First-principles data

AgKF₆ in R3̄m
functional: SevenNet-l3i5+D3(BJ) (machine-learned potential)
lowest optical phonon at the zone centre (negative if imaginary): -46.48 cm⁻¹

K2CaSn2S4 in C2/m, (010) surface, 6.0 Å film
functional: r2SCAN+rVV10
electron affinity: 2.16 eV

(110)-oriented Ag₈Pd surface in I4/mmm, slab thickness = 12.1 Å
functional: PET-MAD-S 1.6 (machine-learned potential)
surface energy: 1.04 J/m2

NbHf₂CN₂ in I4mm, Zr_Hf center (next to 4 C and 2 N), on 1 of 10 sublattice sites
functional: HISS
density of states within about 0.4 eV of the Fermi level: 0.245 states/eV per atom

Pb₄SSeTe₂ in R3̄m, V_Se⁰ center, vs. pure elements, 32 atoms/cell
functional: MS-B86bl
remark: doubtful: it includes the strain energy of another functional's geometry
formation energy: 2.16 eV

Al₂BaS₂Se₂ in Cccm, P_S center, on 1 of 8 sublattice sites
functional: mBEEF
net spin moment of the cell: 1.001 μB
largest spin moment on one atom: 0.336 μB

Ti₂WSiC₄ in Pm, B_C center (next to 1 Si, 2 Ti and 1 W), on 1 of 16 sublattice sites
functional: PET-OMat-S (machine-learned potential)
substitution energy: 1.09 eV

(001)-oriented RhAsS surface in P2₁3, slab thickness = 14.4 Å
functional: sX-LDA
calculated band gap: 0.67 eV
observed: bulk RhAsS (phase not stated): band gap = 1.2 eV

Fe₂RuZr₃ in P4/mmm, V_Zr⁰ center (14-fold site), vs. pure elements, 24 atoms/cell
functional: r²SCAN
remark: doubtful
formation energy: 3.75 eV

Ta2Nb2CN in P3m1, (11-20) surface, 7.8 Å film
functional: r²SCAN
work function: 3.49 eV

SnRuCe in C2/m
functional: SevenNet-l3i5 (machine-learned potential)
volume: 23.0 Å³/atom

(100)-oriented AlCuNi₂ surface in I4̄m2, slab thickness = 3.6 Å
functional: GGA-PBEsol
surface energy: 2.19 J/m2

NbRhSe₂Te₂ in Pm, freestanding sheet, 1 monolayer
functional: LDA
remark: doubtful
ionization energy: 5.32 eV

Hf₄C₃N, thin (110)-oriented layer, film thickness ~11 Å, {100}-oriented with respect to the parent cubic axes
functional: r²SCAN
work function: 3.33 eV

RhCo2Ni3Al6 in Amm2, neutral Al-on-Ni antisite (site 2 of 3), 24-atom cell
functional: GGA-PBEsol
density of states within about 0.4 eV of the Fermi level: 0.451 states/eV per atom
spin polarisation near the Fermi level: 1.60 %
net spin moment of the cell: 0.523 μB
largest spin moment on one atom: 0.215 μB

Al₅CoRu₄ in P4/mmm
functional: HSE12
density of states within about 0.2 eV of the Fermi level: 0.414 states/eV per atom

CuAu-type PtNi, Cr_Pt center, on 1 of 16 sublattice sites
functional: GAM
remark: doubtful: it includes the strain energy of another functional's geometry
substitution energy: 0.53 eV

alpha-FeBiO₃
functional: r2SCAN+rVV10
largest spin moment on one atom: 3.874 μB
observed: ordered moment = 3.7 μB (perovskite, for Fe, neutron diffraction)

(010)-oriented GaIn₃PAs₃ surface in Cm, slab thickness = 10.5 Å
functional: HSE06
ionization energy: 5.36 eV

BiSc₄AsSe₂ in P2/m, S_Se center (site 2 of 2), on 1 of 8 sublattice sites
functional: HSE12
density of states within about 0.4 eV of the Fermi level: 0.308 states/eV per atom

MoNbTa₂Se₈ in P6̄m2
functional: r2SCAN+D3(BJ)
density of states within about 0.4 eV of the Fermi level: 0.516 states/eV per atom

(112̄0)-oriented Al₄P₂AsSb surface in P3m1, slab thickness = 8.0 Å
functional: HSE06
calculated smallest direct gap: 1.883 eV

MgPd4Sn2 in R-3m, (0001) surface, 21.7 Å film
functional: r2SCAN+SOC
surface energy: 0.71 J/m2

Au8Sn in I4/mmm
functional: LDA
remark: doubtful
density of states within about 0.2 eV of the Fermi level: 0.283 states/eV per atom

VPtS4 in C2/m, neutral S-on-Pt antisite, 36-atom cell
functional: r2SCAN+D3(BJ)
mean outward shift of the defect site's first shell of neighbours: -0.028 Å
largest shift of a host atom: 0.147 Å

Bi₄In₂Ba₃, thin (010)-oriented layer, about 7 Å thick, orientation given in the ordered crystal's axes, with thallium in place of the outermost indium
functional: HSE06
remark: doubtful: this k-mesh is coarse for a metal
work function: 3.35 eV

RuNi4 in I4/m, (110) surface, 11.9 Å film
functional: MGGAC
work function: 4.75 eV

Mo₂TiSe₆ in P3m1
functional: rVV10
density of states within about 0.4 eV of the Fermi level: 0.248 states/eV per atom

(101)-oriented Pt₄Ta surface in I4/m, slab thickness = 13.3 Å
functional: EAM (force field)
surface energy: 2.23 J/m2

A15 Mo3Sn in Pm-3n, Ir substituting for Sn, 1 in 8
functional: HSE06
density of states within about 0.4 eV of the Fermi level: 0.480 states/eV per atom

(100)-oriented Rh₂TbGe₂ surface in I4/mmm, slab thickness = 8.2 Å
functional: LDA+U
remark: doubtful: it includes the strain energy of another functional's geometry
surface energy: 1.90 J/m2

Pd6Sn2Te in P-62m, neutral Pd vacancy (12-fold site), 27-atom cell, from the pure elements
functional: GGA-PBEsol
formation energy: 0.78 eV